Task: estimate the HSE06-D3//r2SCAN+rVV10 result for HBr on Si-CH₃-terminated α-cristobalite SiO₂(101) (4.9 Si-CH₃ per nm²) (molecularly adsorbed at 0.61 per nm²) (remark: not checked against measurements).
Answer: energy of adsorption, negative when adsorption is favorable -0.33 eV

Q: What does r2SCAN give for In_{Hf} in HfO₂ (Pca2₁, #29)?
A: The nearest-neighbor In-O distance (charge state +1) is 2.03 Å, the off-centre displacement of the In atom at charge +1 is 0.28 Å, the nearest-neighbor In-O distance (charge state 0) is 2.13 Å, the off-centre displacement of the In atom at charge 0 is 0.09 Å, the nearest-neighbor In-O distance (charge state -1) is 2.08 Å and the off-centre displacement of the In atom at charge -1 is 0.05 Å.

Q: What does LAK on r2SCAN geometries give for an O atom (bonded to 1 In, 1 Ga and 1 Zn; 2.84 Å from the defect) at interstitial H (charge -1; as H on metal; nearest metals Zn at 1.6 Å, Zn at 1.7 Å, In at 3.2 Å, In at 3.4 Å and Zn at 3.4 Å) in low-density a-InGaZnO₄ (ρ = 5.53 g/cm³) (remark: such values missed their lab check; a learned potential made the glass; usually not the lowest form at this charge)?
A: The nuclear quadrupole coupling constant C_Q of ¹⁷O is 4.55 MHz.

Q: What does RPBE on rescaled r2SCAN geometries give for an additional H atom in a-Ta₅₀N₃₂O₁₈ (no ZPVE, mean of per-cell values) (remark: not checked against measurements; a learned potential made the glass)?
A: The absorption energy per atom at the most stable site relative to H₂ gas is -0.36 eV.

Task: estimate the r2SCAN+rVV10 result for the etch step *OH + *OH → *O + H2O(g) (H2O forming from OH and a neighbouring OH; once the site has reacted with 2 HBr) on bare rutile TiO2(110) (1.15 nm² cell) (remark: not checked against measurements; sensitive to the slab's thickness; the initial surface may have a lower form).
Answer: reaction barrier 1.47 eV and backward barrier from the adsorbed product state 0.95 eV

Q: What does PBEsol + harmonic transition-state theory on rescaled r2SCAN geometries and vibrations give for interstitial fluorine (Fᵢ) diffusion in Ti₂N (P4₂/mnm, #136) (∥ [001] (fastest axis), P_F₂ = 1 bar, hypothetical dilute solid solution with no compound formed) (remark: not checked against measurements; beyond the dilute limit, so only a formal value)?
A: The log10 permeability in atoms/(m·s) at 100 °C is 49.1, the log10 permeability in atoms/(m·s) at 400 °C is 35.0 and the log10 permeability in atoms/(m·s) at 800 °C is 28.6.

Q: What does HSE06-D3(BJ)//r2SCAN+rVV10 give for the etch step (*Si)SiH2Cl + H(g) → *Si• + SiH3Cl(g) (H• breaking the last Si-Si back bond) on Si(111) covered by 1 ML H (one per top Si atom) (1.15 nm² supercell) (remark: this method missed its lab check on barriers; no saddle was found; semilocal DFT tends to lower or remove radicals' barriers)?
A: The maximum energy climb along the path through desorption, from any state to a later one is 0.38 eV.

Q: What does rev-vdW-DF2 give for AlF3 adsorbed on Mo(321) (remark: this method missed its lab check)?
A: The Ead (negative = bound) is -2.65 eV and the E_f [reference phases: Al(s), HF(g), H₂(g)] is -6.37 eV.

Task: estimate the RPBE on rescaled r2SCAN geometries result for a suspended (110)-oriented film, 0.43 nm in thickness, of Mo₃Si (Pm3̄n, #223) (5 atomic layers, Si-terminated on both sides, T = 300 K, transport along [001]) (remark: not checked against measurements).
Answer: ballistic Landauer conductance per width 3.10 G₀/nm, conductance per unit cross-section in the ballistic limit 0.551 ×10¹⁵ S/m², per-area ballistic conductance ratio (G/A)/(G/A)_bulk 0.686 and conductivity normalised by its bulk value at the same constant τ 0.596

Task: estimate the optB88-vdW//r2SCAN+rVV10 result for the reaction Mo(CO)6 → Mo(CO)5* + CO at a full inhibitor layer of (dimethylamino)trimethylsilane (bound by SiMe3(NMe2) + H* → SiC3H9* + C2H7N; 2.7 per nm²) on amorphous Al2O3 with 7.2 OH per nm² (1.11 nm² cell) (remark: not checked against measurements; from a constrained structure, not a true saddle; one patch of a glass that a learned potential made; the slab has a lower form).
Answer: ΔE‡ relative to the separated reactants 1.31 eV and activation barrier from the adsorbed state 2.14 eV

Q: What does r2SCAN give for O at an interstitial site in amorphous In-Ga-Zn oxide (In:Ga:Zn = 3:1:1 at. ratio) (at a site where it rests at charge 0 as a peroxide ion, with O bonded to In at 2.16 Å, In at 2.26 Å, In at 2.42 Å, and O bonded to In at 2.23 Å, In at 2.30 Å, In at 2.35 Å) (remark: a learned potential made the glass; not checked against measurements, and a related check on crystals missed; a single hole may be bound too weakly; one site in one model)?
A: The effective Hubbard correlation energy U of the defect is -0.47 eV.

Q: What does r2SCAN+rVV10//rev-vdW-DF2 give for the elementary step cyclo[CH(O)CH₂CH₂CHCHCH]* → 1,3-CHD* + O* over Ru(101̄5) (chd: 1,3-cyclohexadiene) (remark: not checked against measurements)?
A: The reaction energy with each species adsorbed separately is -1.38 eV.

Q: What does HSE06 on r2SCAN geometries give for an O atom (bonded to 3 In and 1 Zn; 2.74 Å from the defect) at an O vacancy (charge +2; the missing O was bonded to 3 In and 2 Zn; nearest metals Zn at 2.2 Å, In at 2.4 Å, In at 2.4 Å, Zn at 2.4 Å and In at 2.6 Å) in a-In-Zn-O (cation ratio In:Zn = 1:2) (remark: such values missed their lab check; a learned potential made the glass)?
A: The nuclear quadrupole coupling constant C_Q of ¹⁷O is 1.72 MHz.

Task: estimate the transition-state theory on r2SCAN+rVV10 result for one H2O molecule in Ta₂O₅ in the amorphous state (remark: not checked against measurements; a learned potential made the glass; for the intact gas, which may also react with the glass; uncertain by an order of magnitude or more; a real film may be far more permeable; in some cells a lower path may be missing, or the top is approximate, as no saddle converged, or the gas reacts beyond the saddle, or one of the path's saddles is unconfirmed, so the barrier may be too low).
Answer: log10 of the permeation coefficient in mol/(m·s·Pa) (low-pressure limit, 200 °C, median of 5 cells) -26.4 and log10 of the permeation coefficient in mol/(m·s·Pa) (low-pressure limit, 400 °C, median of 5 cells) -23.1

Q: What does r2SCAN with a full core hole give for an O atom (neighbours In at 2.11 Å (which has 6 O), In at 2.11 Å (6 O), In at 2.16 Å (6 O), In at 2.35 Å (6 O)) in In₂O₃ in the amorphous state (sample 4, generated by quenching, no defect introduced, smeared by 1 eV, energy axis anchored to the peak position measured for ZnO) (remark: not checked against measurements; a learned potential made the glass)?
A: The peak absorption cross section at the oxygen K edge (1st peak out of 2) is 1.08 Mb and the O K-edge absorption cross section at the 2nd of 2 peaks is 0.93 Mb.

Task: estimate the HSE06 on r2SCAN geometries result for an O atom (neighbours Ga at 1.87 Å (which has 4 O), Ga at 1.98 Å (3 O), Ga at 2.04 Å (5 O), In at 2.40 Å (6 O); 2.9 Å from the defect) at an O vacancy (charge +1; the missing O was bonded to 3 Ga; nearest metals Ga at 1.8 Å, Ga at 2.3 Å, Ga at 2.7 Å, Ga at 2.9 Å and Ga at 3.0 Å) in a-In-Ga-O (cation ratio In:Ga = 1:2) (remark: not checked against measurements; a learned potential made the glass; it may ionize in a larger cell; this form is never the stable one in HSE06).
Answer: one-third of the trace of the ¹⁷O hyperfine tensor -106 MHz, smallest-magnitude principal value of the ¹⁷O hyperfine tensor -98.0 MHz, intermediate-magnitude principal value of the ¹⁷O hyperfine tensor -98.0 MHz and principal value of A(¹⁷O) with the largest magnitude -122 MHz

Task: estimate the RPBE result for B migration by the interstitial mechanism in Co (P63/mmc) (ferromagnetic) (remark: this method missed its lab check on diffusivities).
Answer: migration energy for three-dimensional diffusion excluding zero-point energy 1.24 eV and zero-point-corrected energy barrier to three-dimensional migration 1.20 eV